Simulation summary

Nb4Pd (Fmmm) was studied in DFT-r2SCAN, where its E<sub>form</sub> equals -0.13 eV per atom.
NaPbVO5 (C2/c) was studied in DFT-r2SCAN, where its E<sub>form</sub> equals -1.91 eV per atom.
orthorhombic Zr<sub>2</sub>MnN<sub>3</sub> (Immm) was studied in DFT-r2SCAN, where its E<sub>form</sub> equals -1.45 eV per atom.
Within r²SCAN+rVV10, monoclinic C<sub>8</sub>H<sub>7</sub>ClO<sub>2</sub>Ru (P2<sub>1</sub>/c) is found to have an E<sub>form</sub> of -0.27 eV per atom.
tetragonal Mn<sub>5</sub>Cr<sub>4</sub>V (P4/mmm) was studied in DFT-r2SCAN, where its E<sub>form</sub> equals -0.04 eV per atom.
tetragonal AlPd<sub>4</sub>Sc<sub>5</sub> (P4/mmm) was studied in DFT-r2SCAN, where its E<sub>form</sub> equals -0.82 eV per atom.
monoclinic RhLaCa<sub>3</sub> (C2/m) was studied in DFT-r2SCAN, where its E<sub>form</sub> equals -0.31 eV per atom.
Within r²SCAN+rVV10, monoclinic C<sub>4</sub>H<sub>11</sub>NO<sub>2</sub> (P2<sub>1</sub>/c) is found to have an E<sub>form</sub> of -0.40 eV per atom.